First-principles data

## trigonal HgPtAsO₆ (space group P3̄1c)
r²SCAN results
magnetic moment: 0.11 μB/atom

## tetragonal Ba₂MgAu₃Bi₄ (space group P4̄m2)
r2SCAN+rVV10 results
resistivity times mean free path along worst axis: 474 ×10⁻¹⁶ Ω m²

## monoclinic Mg₂CrNb₂O₈ (space group C2/c)
r2SCAN+U results
hole mass (along b): 8.7 m_e
hole mass (at 24° from [10−1]): 16 m_e

## tetragonal ZrFeBC (space group P4/nmm)
r²SCAN results
states at the Fermi level per eV per atom of its element (Zr 4d): 0.22
states at the Fermi level per eV per atom of its element (Fe 3d): 0.42
states at the Fermi level per eV per atom of its element (B 2p): 0.12
states at the Fermi level per eV per atom of its element (C 2p): 0.12

## triclinic C₃H₁₀Cl₅Hg₂N (space group P1̄)
r2SCAN + SOC results
valence spin splitting: 0.00 meV
valence spin splitting coefficient α: 0.00 eV Å
conduction spin splitting: 0.00 meV
conduction spin splitting coefficient α: 0.00 eV Å

## orthorhombic KBiCd₂F₈ (space group Pmmm)
r²SCAN results
field gradient Vzz (K): 2.00 ×10²¹ V/m²
field gradient's asymmetry (K): 0.11
quadrupole coupling size (K): 2.92 MHz
highest NQR line (K): 1.46 MHz
field gradient Vzz (Bi): 15.7 ×10²¹ V/m²
field gradient's asymmetry (Bi): 0.14

## Cu2NpCl6 (space group P21/c)
r2SCAN+rVV10 results
effective density of valence states at 300 K: 7e+20 per cm³
distance to the next valence band of its spin: 0.00 eV
distance to the valence top of the other spin: 0.09 eV

## monoclinic PbGd₂Si₂S₈ (space group Cc)
r²SCAN results
sizes of spin moments (with spin-orbit coupling, Gd): 6.95 μB